Calculations on TiV₂O₄(331) (space group Fd-3m) with r2SCAN+U yield a surface energy of 1.77 J/m². With r2SCAN+rVV10, we obtain for Sb₂TeSe₂(11-20) (space group R3m) a surface energy of 0.48 J/m². Calculations on FeIr₂B(10-12) (space group P6₃/mmc) with DFT-r2SCAN yield a surface energy of 2.32 J/m². With DFT-r2SCAN, we obtain for Hf₃VPd₄Sn₄(210) (space group P-43m) a surface energy of 1.72 J/m². With DFT-r2SCAN, we obtain for Ti₄Mn₂InSn(210) (space group P-4m2) a surface energy of 1.65 J/m². With DFT-r2SCAN, we obtain for WFe₅B₂(001) (space group I4/mcm) a surface energy of 1.13 J/m². Calculations on the (001) surface of Li15Mn4O(PO4)3P4 (space group P-42m) with DFT-r2SCAN (remark: perhaps lowered by a distortion) yield a surface energy of 1.49 J/m². With DFT-r2SCAN, we obtain for cubic zirconium oxysulfide(111) a surface energy of 0.86 J/m².